Calculated properties

1. orthorhombic GaRh5S8 (No. 22), N replacing S (NS) (next to 1 Ga and 3 Rh), 1 in 16: r2SCAN meta-GGA substitution energy E_sub 2.56 eV
2. tetradymite-type Sb2SeTe2, S replacing Se (SSe), 1 in 13: r2SCAN+D3(BJ) substitution energy E_sub -0.04 eV
3. Ti2PdAl8 (P4/mmm), Hf substituting for Ti, 1 in 8: DFT (PBEsol) substitution energy E_sub -0.03 eV
4. trigonal MoTaS3Se (No. 156), Sb replacing Se (SbSe) (next to 3 Ta), 1 in 6: SevenNet-l3i5 (machine-learned potential) (remark: doubtful: it includes the strain energy of another functional's geometry) substitution energy E_sub 1.05 eV
5. wurtz-stannite CdCu2SiSe4, B replacing Si (BSi), 1 in 4: r2SCAN+SOC (remark: doubtful: it includes the strain energy of another functional's geometry) substitution energy E_sub 1.21 eV
6. tetragonal Al5CoSc (No. 123), Au replacing Co (AuCo), 1 in 4: MACE-MPA-0 (machine-learned potential) substitution energy E_sub 0.90 eV
7. trigonal SnGeSi4 (No. 156), Ga replacing Ge (GaGe) (next to 1 Ge and 3 Si), 1 in 6: DFT (PBEsol) substitution energy E_sub -0.09 eV
8. β-ZrSi (Cmcm), Bi substituting for Si, 1 in 12: OFR2 (remark: doubtful: it includes the strain energy of another functional's geometry) substitution energy E_sub 2.88 eV